{"formula": "TMS-functionalized α-cristobalite SiO2(101) with 2.4 O-TMS and 2.4 OH per nm²", "case": "surface C atom (bonded to 3 H and Si; 1.9 Å below the surface's top heavy atom; one of 2 alike)", "xc": "r²SCAN+rVV10", "remark": "one of several forms of this termination", "C-H bond distance [Å]": 1.09, "C-Si bond distance [Å]": 1.86}
{"formula": "vacuum-separated HfO2 (101) slab containing 8 cation planes and constructed from the non-centrosymmetric orthorhombic structure (space group Pca2_1)", "case": "polar axis c, with 2 × (F⁻ added on the positive face and O replaced by F on the negative face) per 36 Å² cell", "xc": "r²SCAN+rVV10", "remark": "not checked against measurements; includes the effect of the field from its faces' net charge; it may have no barrier to the lower form; only metastable", "slab excess energy over the bulk crystal and isolated HF and H2O at 0 K, divided by the combined area of both faces [J m-2]": 1.060, "E_rel w.r.t. bulk monoclinic P21/c, HF(g) and H2O(g) at 0 K [meV per cation]": 345.9, "reaction energy per pair of surface charges added to the bare film, consuming HF and releasing H2O (negative = favorable) [eV]": -2.974, "energy relative to the most stable structure found for this film [meV per cation]": 44}
{"formula": "amorphous Al2O3/amorphous InGa3Zn2O8 heterostructure", "case": "mean line of the regular O atoms inside the amorphous Al2O3 in a stack", "xc": "HSE06 ΔSCF", "remark": "one small model of the interface; includes this model's interface dipole", "EB − ⟨EB⟩ for O 1s (average taken inside the amorphous InGa3Zn2O8) [eV]": 0.13}
{"formula": "gas-phase reaction V(SH)4 → V(SH)3 + SH", "xc": "CCSD(T)//PBE0-D3(BJ)", "remark": "not checked against measurements; a large T1 diagnostic", "bond dissociation enthalpy (BDE) at 298 K [kJ/mol]": 267.1}
{"formula": "interstitial O at the metastable form of the coincidence interface of C54 TiSi2(001) with N-terminated wurtzite AlN(000-1)", "case": "one solute atom per 0.79 nm², matched at 4:9 surface cells, rotated by 0.1°, AlN strained by 2.5% and 1.9%, with a the shortest axis and c the longest", "xc": "RPBE", "remark": "not checked against measurements; an idealized interface, with no sites tried inside the AlN; the clean interface may be only metastable", "E_seg at the most stable site, relative to a bulk TiSi2 interstitial site (negative = bound) [eV]": -3.17}
{"formula": "substitutional nitrogen impurity (N_O) in low-density (5.53 g cm⁻³) amorphous InGaZnO4", "case": "mean over 3 sites with 1 In + 1 Ga + 2 Zn around the defect's anion, Fermi level at the conduction band minimum, against ½N2 and ½O2", "xc": "DFT-HSE06", "remark": "a learned potential made the glass; not checked against measurements, and a related check on crystals missed", "defect formation energy, q = -1 [eV]": 3.74}
{"formula": "the gas-phase dissociative ionization e⁻ + CF2Br2 → CF2Br⁺ + Br + 2 e⁻", "xc": "PBE0-D3(BJ)//ωB97X-D3(BJ)", "thermochemical reaction threshold ΔE(0 K) [eV]": 11.07}
{"formula": "O_i in a-Ga-Zn-O (Ga:Zn = 1:2)", "case": "at a site where it rests at charge 0 as a peroxide ion, with O bonded to Zn at 1.97 Å, Ga at 2.21 Å, Zn at 2.24 Å, and O bonded to Zn at 1.93 Å, Zn at 2.00 Å, Fermi level at the conduction band minimum, against ½O2", "xc": "HSE06 (relaxed in HSE06)", "remark": "a learned potential made the glass; not checked against measurements, and a related check on crystals missed; one site in one model; includes a lasting rearrangement of the glass", "defect formation energy, q = -2 [eV]": -1.34}
{"formula": "Si(OEt)4 adsorbed on TiN(111), with a full layer of O in the places of the next N", "case": "coverage 0.68 per nm², intact", "xc": "rev-vdW-DF2", "remark": "an idealized termination; a bond of the surface opens", "min. d(O–Ti), adsorbate O to surface Ti [Å]": 2.14}
{"formula": "β-Ga2O3", "sg": "C2/m", "case": "vacancy of O next to a vacancy of O, on the O site with 3 Ga neighbours at a mean 1.91 Å and the O site with 4 Ga neighbours at a mean 2.01 Å, net spin 1 μB at charge +3 and 0 μB at charge +2, in a metastable form at charge +2", "xc": "HSE06 + one-dimensional multiphonon theory", "remark": "one charge is never the lowest (negative U); the pair isn't bound at some charges; the host also self-traps holes; the repulsion is overstated; such values missed their lab check badly, and real capture can be far faster", "hole capture cross-section σp at room temperature via direct multiphonon emission, defect charge q = +2 before capture [cm²]": 2.9e-24, "hole capture cross-section σp at 450 K via direct multiphonon emission, defect charge q = +2 before capture [cm²]": 5.5e-23, "Cp (300 K, direct multiphonon capture, defect charge q = +2 before capture) [cm³/s]": 1.8e-17, "apparent activation energy Eσ for hole capture at charge +2, from the cross-section near 300 K [eV]": 0.20}
{"formula": "O-vacancy center (2 adjacent O exchanged for 2 N) near the interface in model 2 of the all-amorphous SiO2-on-InGaZnO4 heterostructure", "case": "2.3 Å into the amorphous InGaZnO4 from interface 1", "xc": "DFT-r2SCAN", "remark": "one site in one model; one charge is only metastable; the glass itself may hold the carrier; includes a wider rearrangement of the stack; an unsure charge correction; its depth differs with its charge; the same calculation in HSE06 missed its lab check", "thermodynamic transition level ε(+3/+2) relative to the valence band maximum of amorphous InGaZnO4 [eV]": 1.64}
{"formula": "amorphous In-Ga-Zn oxide (In:Ga:Zn = 3:1:1)", "case": "O atom (bonded to 3 In; to 4 In without the defect; 2.06 Å from the defect) at interstitial H (charge +1; as a hydroxyl; nearest metals In at 2.5 Å, Zn at 2.6 Å, In at 2.8 Å, In at 2.8 Å and Zn at 2.8 Å)", "xc": "LAK on r²SCAN geometries", "remark": "such values missed their lab check; a learned potential made the glass; includes a lasting rearrangement of the glass", "¹⁷O quadrupole coupling C_Q (eQV_zz/h) [MHz]": 2.94}
{"formula": "single Sn atom on freestanding monolayer h-BN with a tetravacancy (one B and its three nearest neighbours missing)", "xc": "HSE06+rVV10 on r²SCAN+rVV10 geometries", "remark": "not checked against measurements; a trap on the path costs more to leave; assumes that the spin changes freely", "barrier to cross the sheet from its landing position [eV]": 1.19}
{"formula": "bare Mo(110)", "case": "surface Mo atom (bonded to 10 Mo, and to O of the adsorbate; 0.1 Å above the adsorbate-free surface's top heavy atom) beside intact adsorbed SiMe3(OEt), coverage 0.89 per nm²", "xc": "PBEsol ΔSCF on r²SCAN+rVV10 geometries", "remark": "its lab check passed, but had no case like this", "Mo 3d5/2 core-level binding energy (CLBE, Fermi-level reference, aligned to one measured peak) [eV]": 227.84, "XPS chemical shift of Mo 3d5/2 from the substrate component [eV]": -0.05}
{"formula": "gaseous C2H5F⁺", "case": "doublet, cation of: fluoroethane", "xc": "ωB97X-D3(BJ)", "CH3 group charge (Hirshfeld) [e]": 0.45, "CH2 group charge (Hirshfeld) [e]": 0.47, "stockholder (Hirshfeld) charge on F [e]": 0.07, "Hirshfeld spin density on the CH3 group": 0.46, "Hirshfeld spin density on the CH2 group": 0.36, "Hirshfeld spin population ρ_spin(F)": 0.18}
{"formula": "the reaction Ru(C2H4)F4* → RuF4* + C2H4* on Al-terminated RuAl(100)", "xc": "harmonic transition-state theory on r²SCAN+rVV10//rev-vdW-DF2", "remark": "the same calculation in rev-vdW-DF2 missed its lab check on barriers; only an estimate, as no saddle converged", "base-10 logarithm of the forward reaction rate constant in s⁻¹ at 200 °C": 2.7, "base-10 logarithm of the forward reaction rate constant in s⁻¹ at 300 °C": 4.9, "base-10 logarithm of the forward reaction rate constant in s⁻¹ at 400 °C": 6.4, "log10 of the backward rate constant in site⁻¹ s⁻¹ at 300 °C and unit coverages": 9.4}